Crystal, System, Theory, Remark, Result
amorphous InGaZnO4 generated with a cooling rate of 3 K/ps, "In atom (bonded to 5 O; 3.82 Å from the defect) at an O vacancy (charge 0; the missing O was bonded to 2 In and 2 Zn; nearest metals In at 1.9 Å, In at 1.9 Å, Zn at 2.2 Å, Zn at 2.3 Å and Ga at 3.4 Å)", r2SCAN meta-GGA, "such values missed their lab check, which had only other elements; a learned potential made the glass", QCC C_Q for In-115 -253 MHz; η (EFG) 0.48
"indium zinc oxide (amorphous, 5 In per 1 Zn)", "In atom (bonded to 5 O; 3.72 Å from the defect) at interstitial H (charge -1; as H on metal; nearest metals In at 1.9 Å, In at 1.9 Å, In at 2.3 Å, In at 3.0 Å and Zn at 3.6 Å)", LAK on r2SCAN geometries, "such values missed their lab check, which had only other elements; a learned potential made the glass; usually not the lowest form at this charge", QCC C_Q for In-115 141 MHz
amorphous In-Ga-Zn oxide (In:Ga:Zn = 3:2:1), "In atom (bonded to 5 O at 2.08 to 2.28 Å), defect-free, quenched sample 3", r2SCAN meta-GGA, "such values missed their lab check, which had only other elements; a learned potential made the glass; the sign means little, as η is near 1", QCC C_Q for In-115 -100 MHz; η (EFG) 0.98
"indium gallium oxide (amorphous, 2 In per 1 Ga)", "In atom (bonded to 5 O; to 6 O without the defect; 2.39 Å from the defect) at an O vacancy (charge 0; the missing O was bonded to 2 In and 1 Ga; nearest metals Ga at 1.5 Å, In at 1.9 Å, In at 2.4 Å, In at 3.2 Å and Ga at 3.3 Å)", LAK on r2SCAN geometries, "such values missed their lab check, which had only other elements; a learned potential made the glass", QCC C_Q for In-115 157 MHz
"In-Ga-Zn oxide (amorphous, 10:1:1 metal atomic ratio)", "In atom (bonded to 6 O at 2.10 to 2.34 Å), non-defective cell, melt-quench realization 7", r2SCAN meta-GGA, "such values missed their lab check, which had only other elements; a learned potential made the glass", QCC C_Q for In-115 128 MHz; η (EFG) 0.72
"indium gallium oxide (amorphous, 3 In per 1 Ga)", "In atom (bonded to 6 O; 2.93 Å from the defect) at interstitial H (charge +1; as a hydroxyl; nearest metals In at 2.4 Å, In at 2.4 Å, In at 2.8 Å, In at 2.9 Å and In at 2.9 Å)", LAK on r2SCAN geometries, "such values missed their lab check, which had only other elements; a learned potential made the glass", QCC C_Q for In-115 145 MHz
"In-Ga-Zn oxide (amorphous, 1:4:1 metal atomic ratio)", "In atom (bonded to 5 O and 1 H; to 6 O without the defect; 1.87 Å from the defect) at interstitial H (charge -1; as H on metal; nearest metals Zn at 1.8 Å, In at 1.9 Å, Ga at 2.9 Å, Zn at 2.9 Å and In at 3.1 Å)", HSE06 on r2SCAN geometries, "such values missed their lab check, which had only other elements; a learned potential made the glass; usually not the lowest form at this charge", QCC C_Q for In-115 -214 MHz
amorphous In2O3, "In atom (bonded to 6 O; 3.67 Å from the defect) at an O vacancy (charge 0; the missing O was bonded to 4 In; nearest metals In at 1.7 Å, In at 2.0 Å, In at 2.3 Å, In at 2.7 Å and In at 3.4 Å)", LAK on r2SCAN geometries, "such values missed their lab check, which had only other elements; a learned potential made the glass", QCC C_Q for In-115 130 MHz
"In-Ga-Zn oxide (amorphous, 2:3:1 metal atomic ratio)", "In atom (bonded to 6 O at 2.04 to 2.44 Å), non-defective cell, melt-quench realization 8", r2SCAN meta-GGA, "such values missed their lab check, which had only other elements; a learned potential made the glass", QCC C_Q for In-115 -130 MHz; η (EFG) 0.53
"In-Ga-Zn oxide (amorphous, 1:2:1 metal atomic ratio)", "In atom (bonded to 6 O; 2.70 Å from the defect) at interstitial H (charge -1; as a hydroxyl; nearest metals Zn at 2.2 Å, Ga at 2.2 Å, In at 2.7 Å, Zn at 2.8 Å and Ga at 3.1 Å)", r2SCAN meta-GGA, "such values missed their lab check, which had only other elements; a learned potential made the glass; metals trap two of the electrons, and in HSE06 such forms are almost never as stable as charge +1", QCC C_Q for In-115 -164 MHz; η (EFG) 0.59
"indium zinc oxide (amorphous, 2 In per 1 Zn)", "In atom (bonded to 5 O at 2.06 to 2.38 Å), non-defective cell, melt-quench realization 4", r2SCAN meta-GGA, "such values missed their lab check, which had only other elements; a learned potential made the glass", QCC C_Q for In-115 -316 MHz; η (EFG) 0.61
"indium zinc oxide (amorphous, 1 In per 2 Zn)", "In atom (bonded to 6 O at 2.12 to 2.34 Å), non-defective cell, melt-quench realization 6", HSE06 on r2SCAN geometries, "such values missed their lab check, which had only other elements; a learned potential made the glass; the sign means little, as η is near 1", QCC C_Q for In-115 -110 MHz
amorphous In-Ga-Zn oxide (In:Ga:Zn = 2:1:3), "In atom (bonded to 6 O; 3.59 Å from the defect) at interstitial H (charge -1; as a hydroxyl; nearest metals Zn at 2.3 Å, Zn at 2.4 Å, Ga at 2.7 Å, Zn at 2.9 Å and Ga at 3.0 Å)", r2SCAN meta-GGA, "such values missed their lab check, which had only other elements; a learned potential made the glass; it may ionize in a larger cell; metals trap two of the electrons, and in HSE06 such forms are almost never as stable as charge +1", QCC C_Q for In-115 152 MHz; η (EFG) 0.40
amorphous In-Ga-Zn oxide (In:Ga:Zn = 3:1:1), "In atom (bonded to 6 O; to 5 O without the defect; 2.70 Å from the defect) at interstitial H (charge -1; as a hydroxyl; nearest metals Zn at 2.5 Å, Ga at 2.7 Å, In at 2.7 Å, Zn at 2.7 Å and In at 2.9 Å)", HSE06 on r2SCAN geometries, "such values missed their lab check, which had only other elements; a learned potential made the glass; it may ionize in a larger cell; metals trap two of the electrons, and in HSE06 such forms are almost never as stable as charge +1", QCC C_Q for In-115 130 MHz
"indium gallium oxide (amorphous, 1 In per 5 Ga)", "In atom (bonded to 4 O; 2.86 Å from the defect) at an O vacancy (charge +2; the missing O was bonded to 1 In and 2 Ga; nearest metals Ga at 2.2 Å, Ga at 2.4 Å, Ga at 2.8 Å, Ga at 2.8 Å and In at 2.9 Å)", LAK on r2SCAN geometries, "such values missed their lab check, which had only other elements; a learned potential made the glass", QCC C_Q for In-115 -364 MHz
"In-Ga-Zn oxide (amorphous, 4:1:1 metal atomic ratio)", "In atom (bonded to 6 O at 2.13 to 2.30 Å), non-defective cell, melt-quench realization 7", HSE06 on r2SCAN geometries, "such values missed their lab check, which had only other elements; a learned potential made the glass", QCC C_Q for In-115 151 MHz